First-principles data

- AcLaNa2Se4 (space group P2/m, no. 10), on the lattice of Na2AcYSe4: HSE06 calculated band gap 2.85 eV
- Rb2SrCd2O4 (space group C2/m): HSE06 calculated band gap 2.66 eV
- AlCd2 (space group P-62m, no. 189): HISS calculated band gap 0.00 eV
- Mg2SnZn2Te5 (space group Imm2): HSE06 calculated band gap 1.50 eV
- Al2AsGa2N3 (space group Cm, no. 8): HISS (remark: doubtful) calculated band gap 0.67 eV
- Al2As2In3P3 (space group Imm2, no. 44): r2SCANh calculated band gap 1.75 eV
- CaMgO2 (space group R-3m, no. 166), -2.4% biaxial strain in the (0001) plane: HSE06 calculated band gap 5.99 eV
- Rh3SbZn2 (space group P-3m1, no. 164): r2SCAN+D3(BJ)-ATM+SOC calculated band gap 0.00 eV
- Pt5S3Se5Te2 (space group P3m1): HSE06+D3(BJ) (remark: doubtful: it relaxed to a cell whose proportions differ from the given one's by over 8%) calculated band gap 0.00 eV
- AlCsI6Sr (space group P312, no. 149): LDA calculated band gap 2.22 eV
- AlMoZn2 (space group P4/mmm, no. 123), +3% shear strain between [100] and [001]: HSE06 calculated band gap 0.00 eV
- Al2GaInN4 (space group Pmm2, no. 25): HSE06 calculated band gap 3.00 eV
- Ti2CuGe (space group P4/mmm), +0.5% biaxial strain in the (001) plane: optPBE-vdW calculated band gap 0.00 eV
- NbRu2Mo5 (space group I4/mmm): HSE06 calculated band gap 0.00 eV
- Al2As3In2P (space group P3m1, no. 156): CAM-B3LYP calculated band gap 3.93 eV
- LuO8Ta2Y (space group P2, no. 3): HSE06 calculated band gap 5.83 eV